DFT results

crystal; space group; system; functional; result
B1 N2 Sc1; P3m1, trigonal; -; DFT (PBEsol); "lowest zone-centre optic mode frequency (negative when imaginary) -118.9 1/cm; average ε∞ 6.976; direction-averaged n(0) 2.641; optical anisotropy Δn (ne − no) -0.131"
ordered Cd0.5Hg0.5S; P3m1, trigonal; -; DFT-LDA; lowest zone-centre optic mode frequency (negative when imaginary) 31.83 1/cm
scandium aluminate; I4/mcm, tetragonal; -; DFT (PBEsol); lowest zone-centre optic mode frequency (negative when imaginary) -284.3 1/cm
GdPd2P2; I4/mmm; on the lattice of CaPd2P2; DFT (PBE); lowest zone-centre optic mode frequency (negative when imaginary) 71.93 1/cm
ordered KCl0.5Br0.5; R-3m, rhombohedral; (0001) in-plane biaxial strain of +0.5%; DFT (PBEsol); lowest zone-centre optic mode frequency (negative when imaginary) 84.95 1/cm
Co1 Ru2 Ta1; P4/mmm, tetragonal; -; DFT (PBE); lowest zone-centre optic mode frequency (negative when imaginary) 119.1 1/cm
tantalum disulfide; -; isolated sheet, in-plane εxx = εyy = +1.6%; DFT-LDA; lowest zone-centre optic mode frequency (negative when imaginary) 220.2 1/cm
Al3 As1 Sb2; P3m1, trigonal; -; r2SCAN meta-GGA; lowest zone-centre optic mode frequency (negative when imaginary) 50.53 1/cm